## W(001)/orthorhombic Hf$_{0.5}$Zr$_{0.5}$O$_{2}$/W(001) stack, interstitial H (3.0 Å into the electrode from the electrode's outer plane that the polarization points towards; nearest its centre are H at 0.0 Å, W at 1.8 Å and W at 1.9 Å) in a stack
PBEsol on r2SCAN geometries results
remark: atoms' shifts narrowly missed their lab check; one small model of the interface
initial-state W 4f binding-energy shift caused by the defect (one atom 1.8 Å from the defect's centre): 0.08 eV
initial-state W 4f binding-energy shift caused by the defect (mean over 3 atoms 1.9 Å from the defect's centre): 0.09 eV
initial-state W 4f binding-energy shift caused by the defect (one atom 2.8 Å from the defect's centre): 0.04 eV
initial-state W 4f binding-energy shift caused by the defect (one atom 2.9 Å from the defect's centre): 0.04 eV
initial-state W 4f binding-energy shift caused by the defect (mean over 2 atoms 3.0 Å from the defect's centre): 0.04 eV
initial-state W 4f binding-energy shift caused by the defect (one atom 3.5 Å from the defect's centre): 0.00 eV